DFT results

LDA predicts that chromium replacing molybdenum (site 2 of 2) in VMo2TaS8 in No. 25 (substituted fraction x = 1/4) (remark: doubtful: it includes the strain energy of another functional's geometry) has a substitution energy E_sub of 0.95 eV.
MACE-MPA-0 (machine-learned potential) gives W substituting for Cr in VCr2Mn3 in P4/mmm (1 in 8) a substitution energy E_sub of 0.13 eV.